{"formula": "ScSe₂", "sg": "C2/m", "case": "hole carriers", "xc": "r2SCAN with spin–orbit coupling", "remark": "The undoped crystal's own electrons and holes change the coefficient by 10 μV/K or more up to 10¹⁸ per cm³ at 900 K, and the second set's often at heavier doping and lower temperature too. Those values hang on the gap, and on giving electrons and holes the same relaxation time. r2SCAN usually makes a gap too narrow. HSE06 gives these bands a gap of 1.90 eV", "(PF/τ)_max (300 K, abs(S) ≥ 100 μV/K) [×10¹⁰ W/(m K² s)]": 15}
{"formula": "Na2S4O6·2H2O", "sg": "C2", "case": "electrons", "xc": "r2SCAN with spin–orbit coupling", "maximum power factor divided by relaxation time at 300 K [×10¹⁰ W/(m K² s)]": 21, "maximum power factor divided by relaxation time at 600 K [×10¹⁰ W/(m K² s)]": 27, "maximum power factor divided by relaxation time at 900 K [×10¹⁰ W/(m K² s)]": 30}
{"formula": "magnesium cyanamide", "sg": "P6₃/mmc", "case": "hole carriers", "xc": "r2SCAN with spin–orbit coupling", "maximum power factor divided by relaxation time at 300 K [×10¹⁰ W/(m K² s)]": 14, "maximum power factor divided by relaxation time at 600 K [×10¹⁰ W/(m K² s)]": 39, "maximum power factor divided by relaxation time at 900 K [×10¹⁰ W/(m K² s)]": 62}
{"formula": "Re₄Si₇", "sg": "Cm", "case": "electrons in the conduction band", "xc": "r2SCAN with spin–orbit coupling", "remark": "The undoped crystal's own electrons and holes change the coefficient by 10 μV/K or more up to 10²⁰ per cm³ at 300 K, up to 10²⁰ at 600 K and up to 10²⁰ at 900 K, and the second set's often at heavier doping and lower temperature too. Those values, of which some even have their sign reversed, hang on the overlap, and on giving electrons and holes the same relaxation time. HSE06 gives these bands a gap of 0.25 eV", "maximum power factor divided by relaxation time at 300 K [×10¹⁰ W/(m K² s)]": 10, "maximum power factor divided by relaxation time at 600 K [×10¹⁰ W/(m K² s)]": 23, "maximum power factor divided by relaxation time at 900 K [×10¹⁰ W/(m K² s)]": 38}
{"formula": "Zn₄TeSe₂S", "sg": "I-42m", "case": "hole carriers", "xc": "HSE06 with spin–orbit coupling", "(PF/τ)_max (300 K, abs(S) ≥ 100 μV/K) [×10¹⁰ W/(m K² s)]": 6.8}
{"formula": "Y₂MgZrO₆", "sg": "P2₁/c", "case": "hole carriers", "xc": "r2SCAN with spin–orbit coupling", "maximum power factor divided by relaxation time at 300 K [×10¹⁰ W/(m K² s)]": 11, "maximum power factor divided by relaxation time at 600 K [×10¹⁰ W/(m K² s)]": 19, "maximum power factor divided by relaxation time at 900 K [×10¹⁰ W/(m K² s)]": 21}
{"formula": "LiTa3O8", "sg": "P21/c", "case": "electrons", "xc": "HSE06 with spin–orbit coupling", "maximum power factor divided by relaxation time at 300 K [×10¹⁰ W/(m K² s)]": 5.5, "maximum power factor divided by relaxation time at 600 K [×10¹⁰ W/(m K² s)]": 8.7, "maximum power factor divided by relaxation time at 900 K [×10¹⁰ W/(m K² s)]": 10}
{"formula": "V2O5", "sg": "Fdd2", "case": "holes", "xc": "r2SCAN with spin–orbit coupling", "remark": "The holes are so heavy that they may hop rather than move in bands, which the calculation assumes", "maximum power factor divided by relaxation time at 300 K [×10¹⁰ W/(m K² s)]": 9.2, "maximum power factor divided by relaxation time at 600 K [×10¹⁰ W/(m K² s)]": 10, "maximum power factor divided by relaxation time at 900 K [×10¹⁰ W/(m K² s)]": 10}
{"formula": "Ca2ZnMoO6", "sg": "P21/c", "case": "electrons", "xc": "r2SCAN with spin–orbit coupling", "maximum power factor divided by relaxation time at 300 K [×10¹⁰ W/(m K² s)]": 9.5, "maximum power factor divided by relaxation time at 600 K [×10¹⁰ W/(m K² s)]": 15, "maximum power factor divided by relaxation time at 900 K [×10¹⁰ W/(m K² s)]": 15}
{"formula": "MoSBr", "sg": "F-43m", "case": "electrons in the conduction band", "xc": "r2SCAN with spin–orbit coupling", "remark": "The undoped crystal's own electrons and holes change the coefficient by 10 μV/K or more up to 10¹⁸ per cm³ at 900 K, and the second set's often at heavier doping and lower temperature too. Those values hang on the gap, and on giving electrons and holes the same relaxation time. r2SCAN usually makes a gap too narrow. HSE06 gives these bands a gap of 1.72 eV", "maximum power factor divided by relaxation time at 300 K [×10¹⁰ W/(m K² s)]": 10, "maximum power factor divided by relaxation time at 600 K [×10¹⁰ W/(m K² s)]": 25, "maximum power factor divided by relaxation time at 900 K [×10¹⁰ W/(m K² s)]": 35}
{"formula": "AgIn₅Se₄S₄", "sg": "P-42m", "case": "electrons in the conduction band", "xc": "r2SCAN with spin–orbit coupling", "remark": "The undoped crystal's own electrons and holes change the coefficient by 10 μV/K or more up to 10¹⁸ per cm³ at 900 K, and the second set's often at heavier doping and lower temperature too. Those values hang on the gap, and on giving electrons and holes the same relaxation time. r2SCAN usually makes a gap too narrow. HSE06 gives these bands a gap of 1.21 eV", "maximum power factor divided by relaxation time at 300 K [×10¹⁰ W/(m K² s)]": 1.6, "maximum power factor divided by relaxation time at 600 K [×10¹⁰ W/(m K² s)]": 4.3, "maximum power factor divided by relaxation time at 900 K [×10¹⁰ W/(m K² s)]": 7.8}
{"formula": "Hg₂GeSe₄", "sg": "I-4", "case": "hole carriers", "xc": "HSE06 with spin–orbit coupling", "(PF/τ)_max (300 K, abs(S) ≥ 100 μV/K) [×10¹⁰ W/(m K² s)]": 6.9}